Formula, Space group, Case, Theory, Remark, Result
LaRhTl₄Si₂, P4/mmm, -, GGA-PBEsol, -, G_VRH 16.46 GPa; aggregate Young's modulus Y (VRH) 45.80 GPa; C11 87.85 GPa; C12 68.23 GPa; C13 59.22 GPa; C33 82.54 GPa
AgGa₃As₂Te₂, P-4m2, -, PET-MAD-S 1.6 (machine-learned potential), -, G_VRH 24.68 GPa; aggregate Young's modulus Y (VRH) 64.07 GPa; C11 93.72 GPa; C12 21.81 GPa; C13 40.45 GPa; C33 83.40 GPa
KZr₂PbO₆, C2/c, -, MACE-MPA-0 (machine-learned potential), -, "G_VRH 20.70 GPa; aggregate Young's modulus Y (VRH) 52.10 GPa; Poisson's ratio (Voigt–Reuss–Hill average) 0.258; longitudinal wave speed cL in a polycrystal 3.725 km s⁻¹; speed of sound (shear waves, polycrystal) 2.127 km s⁻¹; Debye temperature from elastic wave velocities 263.5 K"
Mo₁₀CuAgAl₄, I-42m, -, SevenNet-0 (machine-learned potential), -, G_VRH 70.69 GPa; aggregate Young's modulus Y (VRH) 189.2 GPa; C11 295.6 GPa; C12 198.2 GPa; C13 101.7 GPa; C33 362.8 GPa
HgAlSbSe, R3m, -, PET-OMat-S (machine-learned potential), -, G_VRH 20.38 GPa; aggregate Young's modulus Y (VRH) 52.61 GPa; C11 69.08 GPa; C12 26.40 GPa; C13 25.26 GPa; C33 86.37 GPa
TeAsI, P3m1, -, PET-MAD-S 1.6+D3(BJ) (machine-learned potential), -, G_VRH 14.43 GPa; aggregate Young's modulus Y (VRH) 35.78 GPa; C11 58.66 GPa; C12 16.97 GPa; C13 9.43 GPa; C33 30.35 GPa
La₂PdNiSn₂, P-6m2, -, PET-OMat-S (machine-learned potential), doubtful: it relaxed to a cell whose proportions differ from the given one's by over 8%, G_VRH 13.97 GPa; aggregate Young's modulus Y (VRH) 38.97 GPa; C11 109.1 GPa; C12 91.14 GPa; C13 56.32 GPa; C33 49.86 GPa
Sb₂SSe₂, P-3m1, -, r2SCAN+rVV10, -, G_VRH 17.92 GPa; aggregate Young's modulus Y (VRH) 46.08 GPa; C11 90.03 GPa; C12 28.92 GPa; C13 17.89 GPa
Cs2TiBr4I2, Immm, -, PET-OMat-S (machine-learned potential), -, "G_VRH 3.93 GPa; aggregate Young's modulus Y (VRH) 9.86 GPa; Poisson's ratio (Voigt–Reuss–Hill average) 0.254; longitudinal wave speed cL in a polycrystal 1.727 km s⁻¹; speed of sound (shear waves, polycrystal) 0.992 km s⁻¹; Debye temperature from elastic wave velocities 95.16 K"
Ru₄Pd₅, I4/mmm, -, SevenNet-l3i5 (machine-learned potential), -, G_VRH 59.57 GPa; aggregate Young's modulus Y (VRH) 162.4 GPa; C11 268.7 GPa; C12 133.5 GPa; C13 176.7 GPa; C33 279.9 GPa
Co3Cu3Al2, Amm2, -, PET-OMat-S (machine-learned potential), -, "G_VRH 55.39 GPa; aggregate Young's modulus Y (VRH) 148.1 GPa; Poisson's ratio (Voigt–Reuss–Hill average) 0.337; longitudinal wave speed cL in a polycrystal 5.500 km s⁻¹; speed of sound (shear waves, polycrystal) 2.729 km s⁻¹; Debye temperature from elastic wave velocities 401.0 K"
Ta₄Ir, I4/m, -, SevenNet-0 (machine-learned potential), -, G_VRH 25.03 GPa; aggregate Young's modulus Y (VRH) 72.29 GPa; C11 243.8 GPa; C12 188.2 GPa; C13 209.1 GPa; C33 246.7 GPa
Hf₂Ir₂Co₂InSn, P-4m2, -, PET-OMat-S (machine-learned potential), -, G_VRH 55.78 GPa; aggregate Young's modulus Y (VRH) 149.3 GPa; C11 257.2 GPa; C12 100.1 GPa; C13 120.7 GPa; C33 191.3 GPa
Fr3HBr2, P-3m1, on the lattice of Fr3HCl2, r²SCAN, -, G_VRH 5.64 GPa; aggregate Young's modulus Y (VRH) 15.05 GPa; C11 20.77 GPa; C12 9.06 GPa; C13 14.31 GPa
NbCr₃Al₂C₂, P3m1, -, PET-OMat-S (machine-learned potential), -, G_VRH 105.0 GPa; aggregate Young's modulus Y (VRH) 257.5 GPa; C11 285.5 GPa; C12 68.67 GPa; C13 108.3 GPa; C33 273.2 GPa
Cu₂In₂S₃Te, C2, -, MACE-MPA-0+D3(BJ) (machine-learned potential), -, "G_VRH 19.83 GPa; aggregate Young's modulus Y (VRH) 53.88 GPa; Poisson's ratio (Voigt–Reuss–Hill average) 0.358; longitudinal wave speed cL in a polycrystal 4.144 km s⁻¹; speed of sound (shear waves, polycrystal) 1.947 km s⁻¹; Debye temperature from elastic wave velocities 229.3 K"
In2Ga2PSb3, R-3m, -, r²SCAN, -, G_VRH 26.39 GPa; aggregate Young's modulus Y (VRH) 69.50 GPa; C11 101.3 GPa; C12 37.69 GPa; C13 50.41 GPa; C33 89.24 GPa
Na2UF6, Immm, -, r²SCAN, -, "G_VRH 24.72 GPa; aggregate Young's modulus Y (VRH) 63.99 GPa; largest local magnetic moment (spin contribution) 1.671 Bohr magnetons; Poisson's ratio (Voigt–Reuss–Hill average) 0.294; longitudinal wave speed cL in a polycrystal 3.998 km s⁻¹; speed of sound (shear waves, polycrystal) 2.158 km s⁻¹"
Sn₂GeC, I-42d, -, SevenNet-0 (machine-learned potential), -, G_VRH 21.72 GPa; aggregate Young's modulus Y (VRH) 59.52 GPa; C11 102.2 GPa; C12 66.13 GPa; C13 65.17 GPa; C33 92.71 GPa
LiNaBi₂S₄, P2/m, cell parameters taken from LiNaBi₂Se₄, GGA-PBEsol, -, "G_VRH 16.14 GPa; aggregate Young's modulus Y (VRH) 39.81 GPa; Poisson's ratio (Voigt–Reuss–Hill average) 0.234; longitudinal wave speed cL in a polycrystal 3.114 km s⁻¹; speed of sound (shear waves, polycrystal) 1.836 km s⁻¹"
InGa6P3As4, R3m, -, PET-OMAD-S+D3(BJ) (machine-learned potential), -, G_VRH 37.45 GPa; aggregate Young's modulus Y (VRH) 96.12 GPa; C11 132.1 GPa; C12 49.26 GPa; C13 39.76 GPa; C33 143.1 GPa
SrHOBr, C2/m, -, GGA-PBEsol, -, "G_VRH 9.53 GPa; aggregate Young's modulus Y (VRH) 25.70 GPa; Poisson's ratio (Voigt–Reuss–Hill average) 0.348; longitudinal wave speed cL in a polycrystal 3.282 km s⁻¹; speed of sound (shear waves, polycrystal) 1.584 km s⁻¹"
PtCuAl₆, P4/mmm, -, PET-OMat-S (machine-learned potential), -, G_VRH 18.27 GPa; aggregate Young's modulus Y (VRH) 51.63 GPa; C11 141.6 GPa; C12 85.49 GPa; C13 64.02 GPa; C33 178.3 GPa
KCuF₆, R-3, -, r²SCAN, -, G_VRH 9.54 GPa; aggregate Young's modulus Y (VRH) 25.02 GPa; C11 38.52 GPa; C12 14.03 GPa; C13 10.55 GPa; C33 51.95 GPa